First-principles data

DFT (r2SCAN) gives an O atom (bonded to 2 In and 2 Zn; 3.77 Å from the defect) at an O vacancy (charge +2; the missing O was bonded to 1 In and 3 Zn; nearest metals Zn at 2.2 Å, In at 2.2 Å, Zn at 2.3 Å, Zn at 2.3 Å and In at 2.8 Å) in amorphous In-Ga-Zn oxide (In:Ga:Zn = 5:1:3) (remark: not checked against measurements; a learned potential made the glass; without the cell's charged background, about 0.2 eV higher per unit of positive charge; with the core hole its sign may differ) a ΔE$_{B}$(O 1s, initial state) with respect to the pristine-film O average of 0.03 eV and an initial-state contribution to the O 1s binding energy shift, referenced to the same atom with no defect present of 0.10 eV. DFT (r2SCAN) predicts that a Zn atom (bonded to 4 O; to 5 O without the defect; 2.07 Å from the defect) at an O vacancy holding two H (charge 0; as two H on metals; the missing O was bonded to 1 In, 1 Ga and 1 Zn; nearest metals Ga at 1.7 Å, Zn at 2.1 Å, In at 2.3 Å, Ga at 3.3 Å and Ga at 3.7 Å) in amorphous In-Ga-Zn-O (In:Ga:Zn = 1:4:1) (remark: such values missed their lab check; a learned potential made the glass; the sign means little, as η is near 1) has a C_Q(⁶⁷Zn) of -7.7 MHz and a quadrupolar asymmetry parameter η$_{Q}$ of 0.99. DFT (r2SCAN) predicts that an O atom (bonded to 2 In and 1 Ga; 2.86 Å from the defect) at interstitial H (charge +1; as a hydroxyl; nearest metals In at 2.4 Å, In at 2.6 Å, In at 2.7 Å, Ga at 2.8 Å and Ga at 2.8 Å) in amorphous In-Ga-Zn-O (In:Ga:Zn = 4:1:1) (remark: such values missed their lab check; a learned potential made the glass; includes a lasting rearrangement of the glass) has a nuclear quadrupole coupling constant C_Q of ¹⁷O of 4.29 MHz and a quadrupolar asymmetry parameter η$_{Q}$ of 0.15. DFT (r2SCAN) gives a Ga atom (neighbours O at 1.84, 1.85 and 1.97 Å; H at 1.56 Å; nearest metal Zn at 3.06 Å; 1.56 Å from the defect) at interstitial H (charge -1; as H on metal; nearest metals Ga at 1.6 Å, Ga at 2.0 Å, Ga at 2.5 Å, Ga at 3.1 Å and Zn at 3.4 Å) in amorphous GaZnO_x (Ga/Zn = 2/1) (remark: such values missed their lab check; a learned potential made the glass; usually not the lowest form at this charge; the sign means little, as η is near 1) a ⁷¹Ga quadrupolar coupling constant C_Q of 18.5 MHz and a quadrupolar asymmetry parameter η$_{Q}$ of 0.95. r2SCAN+rVV10 gives polar Pca2₁ ZrO$_{2}$ containing La on 6.25% of cation sites together with compensating O-site vacancies on 1.56% of O sites ((111) film at +1% biaxial strain, one quasi-random Zr30La2O63 cell, uniform polarization reversal through the tetragonal structure) (remark: this method missed its lab check; the tetragonal structure is distorted; real films switch at far lower fields) an intrinsic E$_{c}$ from the steepest slope of the path (forward) of 8.5 MV/cm and an intrinsic coercive field for backward switching, from the steepest slope of the energy path of 3.7 MV/cm. ωB97M-V//r2SCAN+rVV10 gives the reaction Zr(NMe3)* + 4 F* → Zr vacancy + ZrF4(NMe3)(g) at a top Zr atom (originally bonded to 6 F) on (100) face of β-ZrF$_{4}$ (1.54 nm² cell) (remark: not checked against measurements) a desorption energy of the etching product of 4.05 eV. optB88-vdW//rev-vdW-DF2 gives the reaction N2H4* → 2 NH2* on Ir(111) precovered with 1.9 hfac per nm² (1.61 nm² cell, hfac: hexafluoroacetylacetonate) (remark: the same calculation in rev-vdW-DF2 missed its lab check on clean surfaces' barriers; the barrier may be too low, as DFT didn't follow the whole path; any barrier to entering the layer is left out) a saddle-point energy with respect to the gaseous reactant of -1.86 eV. optB88-vdW//rev-vdW-DF2 predicts that the cyclo[CH$_{2}$CH$_{2}$CH$_{2}$CH$_{2}$CH$_{2}$](a) → cyclo[CH$_{2}$CH$_{2}$CH$_{2}$CH$_{2}$CH](a) + H(a) step on a Mo$_{5}$Si$_{3}$(110) slab with Si termination (remark: not checked against measurements) has a ΔE$_{rxn}$ (species adsorbed separately) of -0.17 eV. binary-encounter-Bethe (BEB) theory on G0W0 levels//ωB97X-D3(BJ) predicts that gaseous AlCl(NH2) (name: amidochloroaluminium) (remark: not checked against measurements) has an electron-impact ionisation rate coefficient for Maxwellian electrons at kT = 2 eV of 3.9e-16 m³/s, an electron-impact ionisation rate coefficient for Maxwellian electrons at kT = 3 eV of 2.8e-15 m³/s, an electron-impact ionisation rate coefficient for Maxwellian electrons at kT = 5 eV of 1.6e-14 m³/s and an electron-impact ionisation rate coefficient for Maxwellian electrons at kT = 10 eV of 7.6e-14 m³/s. rev-vdW-DF2 gives the CsCl-type RuSi(110) slab with one H-for-Ru substitution 4.2 Å below its Ru/Si-terminated surface (H sits at the side of the vacancy, whose formation is included) a perpendicular height of hydrogen measured from the outermost atoms of the clean surface of -3.41 Å, a Δr(H) relative to the lattice site of 1.14 Å, a r(H–nearest Ru) of 1.63 Å, a net Bader charge of H of -0.21 e and a largest atomic displacement in the host lattice of 0.14 Å. PBEsol (partly with r2SCAN force constants) + T-matrix and Boltzmann transport gives Ti$_{i}$ in 4H-carborundum (4H polytype, charge +2, 2 unpaired electrons, no free-carrier scattering, 1e20 defects/cm³) (remark: the same calculation in r2SCAN missed its lab check on dopants that give free carriers; the defect's scattering is probably a little low; leaves out scattering by the defect's spin or reorientation; from a small supercell, whose images affect the defect strongly; the force constants are rough) an avg. phonon-defect relaxation rate 1/τ$_{def}$ (f = 2 THz) of 0.35 ns⁻¹, an avg. phonon-defect relaxation rate 1/τ$_{def}$ (f = 3 THz) of 2.0 ns⁻¹, an avg. phonon-defect relaxation rate 1/τ$_{def}$ (f = 4 THz) of 7.7 ns⁻¹, an avg. phonon-defect relaxation rate 1/τ$_{def}$ (f = 6 THz) of 150 ns⁻¹, an avg. phonon-defect relaxation rate 1/τ$_{def}$ (f = 8 THz) of 130 ns⁻¹ and an avg. phonon-defect relaxation rate 1/τ$_{def}$ (f = 12 THz) of 170 ns⁻¹. RPBE//rev-vdW-DF2 gives the reaction H2* → 2 H* on Rh(111) precovered with 2.5 (MeCp) per nm² (1.57 nm² cell) (remark: not checked against measurements; an adsorbed state may be short-lived; only a state on top of the layer, and a chemisorbed one may have been missed; it may split as it lands) a ΔE$_{rxn}$ (species adsorbed separately) of -0.50 eV. r2SCAN molecular dynamics gives one impact of a neutral 50 eV Ar atom on amorphous SiO$_{2}$ with a free OH surface concentration of 1.4 × 10¹⁴ cm⁻² (incident at 30° from the normal, on a line that passes 1.65 Å from O 0.6 Å below the top and 1.90 Å from Si 1.2 Å below the top, slab at 0 K, depths below the host's highest atom, negative above it) (remark: one trajectory, not a mean; a learned potential made the glass) a projectile nearest-neighbour distance after 348.5 fs of 3.54 Å. ωB97M-V/SMD//B3LYP-D4 gives the Si(NH$_{2}$)$_{3}$-NH$_{2}$ + HF reaction in water (Si–N bond breaking, silicon nitride cluster model) (2 further explicit waters, etchant at 1 mol/L, associative path) (remark: this method missed its lab check; the change with temperature is unreliable; ωB97M-V's Si-N barriers are far below those from measured etch rates) a ΔG‡ at 80 °C (maximum rise in G from the reactants or any prior minimum) of 13.4 kJ mol⁻¹ and a log10 of the reaction rate per bond in 1/s from the Eyring equation at 80 °C with 1 M etchant of 10.9. LAK on r2SCAN geometries predicts that an O atom (bonded to 3 Ga; to 1 In and 3 Ga without the defect; 2.64 Å from the defect) at an O vacancy with one H 4.1 Å away (charge -1; as H on metal; the missing O was bonded to 1 In and 2 Ga; the metals nearest to the vacant site are In at 1.6 Å, In at 1.6 Å, In at 2.9 Å, In at 3.2 Å and Ga at 3.5 Å) in amorphous InGaO_x (In/Ga = 2/1) (remark: such values missed their lab check; a learned potential made the glass; metals trap two of the electrons, and in HSE06 such forms are almost never as stable as charge +1) has a nuclear quadrupole coupling constant C_Q of ¹⁷O of 3.17 MHz. PW6B95-D3(BJ)//ωB97X-D3(BJ) predicts that an intermediate of the gas-phase ligand exchange Ga(C2H5)2F + Zn(C2H5)2 → Ga(C2H5)3 + Zn(C2H5)F (singlet, with both the old and the new bonds) (remark: not checked against measurements) has an enthalpy relative to the separated reactants at 298 K of -67.6 kJ mol⁻¹.